DFT results

Task: estimate the r2SCAN result for NbCo2B4 [Immm].
Answer: calculated density 7.19 g/cm3, energy relative to competing phases 10 meV per atom, cohesion energy 6.26 eV/atom and Fermi-level density of states 0.24 per eV per atom

Q: What does r2SCAN give for BiMoO4 [Pnna]?
A: The calculated density is 7.55 g/cm3, the energy relative to competing phases is 54 meV per atom, the cohesion energy is 4.99 eV/atom and the Fermi-level density of states is 0.27 per eV per atom.

Q: What does r²SCAN+rVV10 give for NbPdTe5 [Pnma, no. 62]?
A: The calculated density is 7.20 g/cm3, the energy relative to competing phases is -8 meV per atom, the cohesion energy is 3.80 eV/atom and the Fermi-level density of states is 0.28 per eV per atom.

Q: What does r²SCAN+rVV10 give for Ag3Sb4Te8 [R-3m]?
A: The calculated density is 6.98 g/cm3, the energy relative to competing phases is 10 meV per atom, the cohesion energy is 2.82 eV/atom and the Fermi-level density of states is 0.36 per eV per atom.